Simulation summary

compound  system  functional  remark  result
Gd,Ge-codoped polar orthorhombic (Pca2_1) ZrO2 with Gd on 6.25% and Ge on 3.12% of the cation sites and compensating vacancies on 1.56% of the O sites  stress-free, single Zr29Gd2GeO63 special quasirandom structure, lowest-barrier path found without constraints for polarization reversal in 32 formula units  r2SCAN+rVV10  4f levels left out  saddle-point volume per cation site 34.30 Å³; computed E_gap (at the transition state) 4.07 eV
antipolar orthorhombic (Pbca) ZrO2 with Ba on 3.12% of the cation sites and compensating vacancies on 1.56% of the O sites  clamped to the polar phase's (111) plane at -1% biaxial strain, in its own lowest orientation, one quasi-random Zr31BaO63 cell  r2SCAN+rVV10  -  volume per cation 33.76 Å³; mean biaxial stress (tension positive) -2.3 GPa
Ce-doped tetragonal ZrO2 (P42/nmc) with 12.5% of the cation sites substituted  -2% biaxial strain relative to the polar phase's (001) plane, lowest-energy orientation for this phase, one Zr28Ce4O64 SQS cell  r2SCAN+rVV10  -  volume per cation 34.18 Å³; mean biaxial stress (tension positive) -2.5 GPa
Pca2₁ Hf0.5Zr0.5O2  (001)-oriented film at +2% epitaxial strain, biaxial, one Hf16Zr16O64 special quasirandom structure, uniform switching through the Pbcm phase, oxygen ions passing through the cation planes  r2SCAN+rVV10  -  saddle-point volume per cation site 33.22 Å³; computed E_gap (at the transition state) 4.17 eV
layered hexagonal ZnO doped with 66.7 cat% Mg, held flat  epitaxial constraint: wurtzite-phase (0001), biaxial strain +2%, single quasirandom configuration, Mg32Zn16O48  r2SCAN+rVV10  -  volume per cation 21.04 Å³; lattice parameter ratio c/a 1.325; mean biaxial stress (tension positive) -14.0 GPa
layered hexagonal (held flat) AlN with Y on 4.17% of the cation sites  stress-free, one quasi-random Al46Y2N48 cell  r2SCAN+rVV10  -  volume per cation 19.98 Å³; lattice parameter ratio c/a 1.262
antipolar orthorhombic (Pbca) Hf0.5Zr0.5O2 with S on 3.12% of the anion sites  zero stress, one Hf16Zr16O62S2 special quasirandom structure (SQS)  r2SCAN+rVV10  -  volume per cation 33.87 Å³
HfO2 (Pca2₁) doped with Zr at 50% of the cation sublattice  unstressed, a single quasi-random Hf16Zr16O64 supercell, uniform P reversal in which polar and spacer layers trade places  r2SCAN+rVV10  another path to the same state is lower  saddle-point volume per cation site 35.77 Å³; computed E_gap (at the transition state) 5.22 eV
HfO2 (Pca2₁) doped with Si at 6.25% of the cation sublattice  ε = -2% (biaxial), (001) film, Hf30Si2O64 SQS supercell, uniform P reversal, spacer and polar layers trading places  r2SCAN+rVV10  -  saddle-point volume per cation site 32.01 Å³; computed E_gap (at the transition state) 5.09 eV
tetragonal (P42/nmc) ZrO2 with Y on 6.25% of the cation sites and Nb on 6.25% of the cation sites  clamped to the polar phase's (001) plane at 0% biaxial strain, in its own lowest orientation, one quasi-random Zr28Y2Nb2O64 cell  r2SCAN+rVV10  -  volume per cation 34.02 Å³; mean biaxial stress (tension positive) 0.7 GPa
antipolar o-Hf0.5Zr0.5O2 (Pbca) with 6.25% Gd cation substitution compensated by 1.56% vacancies on the O sublattice  zero stress, one Hf15Zr15Gd2O63 special quasirandom structure (SQS)  r2SCAN+rVV10  -  volume per cation 33.71 Å³
wurtzite-type AlN with magnesium substituted on 25% and silicon on 25% of the cation sites  stress-free, single Al24Mg12Si12N48 special quasirandom structure, lowest-barrier path found without constraints for polarization reversal in 48 formula units  r2SCAN+rVV10  -  saddle-point volume per cation site 21.41 Å³; c/a ratio at the transition state 1.616; computed E_gap (at the transition state) 2.90 eV
Y-doped tetragonal (P42/nmc) Hf0.5Zr0.5O2 with Y on 6.25% of cation sites and compensating vacancies on 1.56% of O sites  +3% biaxial strain relative to the polar phase's (111) plane, lowest-energy orientation for this phase, one Hf15Zr15Y2O63 SQS cell  r2SCAN+rVV10  the tetragonal cell is distorted, and is tetragonal only on average  volume per cation 34.49 Å³; mean biaxial stress (tension positive) 4.4 GPa
polar o-ZrO2 with 6.25% of the cations replaced by Y and 1.56% of the O sites left vacant as compensation  (111)-oriented film at +1% epitaxial strain, biaxial, one Zr30Y2O63 special quasirandom structure, uniform switching through the Pbcm phase, oxygen ions passing through the cation planes  r2SCAN+rVV10  -  saddle-point volume per cation site 34.08 Å³; computed E_gap (at the transition state) 3.73 eV
Gd-doped wurtzite Al0.67Sc0.33N with Gd on 16.7% of cation sites  fully relaxed, one Al24Sc16Gd8N48 SQS, uniform switching through the layered hexagonal (P6_3/mmc) structure  r2SCAN+rVV10  4f levels left out  saddle-point volume per cation site 24.57 Å³; c/a ratio at the transition state 1.276; computed E_gap (at the transition state) 1.24 eV
Mg-Si co-doped h-BN-like GaN (16.7% Mg, 16.7% Si of cation sites), constrained to be planar  zero stress, one Ga32Mg8Si8N48 special quasirandom structure (SQS)  r2SCAN+rVV10  -  volume per cation 21.45 Å³; lattice parameter ratio c/a 1.367